Computed values

Rh(cyclo[C(CH₂)CHCHCHCH]) adsorbed on Rh(100)
functional: rev-vdW-DF2
remark: this method missed its lab check; an adsorbate's ring lies on the surface, and has nearly left its metal
formation energy referenced to solid Rh and gas-phase CH₄ and H₂: 4.66 eV

F-precovered Ru(0001) (11.8 F per nm²) with adsorbed NH₂, 1.02 nm² surface supercell
functional: RPBE//rev-vdW-DF2
remark: the same calculation in rev-vdW-DF2 missed its lab check on clean surfaces
formation energy referenced to gas-phase NH₃ and H₂: 0.42 eV
change in adsorbate binding energy from the clean surface (positive = weakened, negative = strengthened): 0.60 eV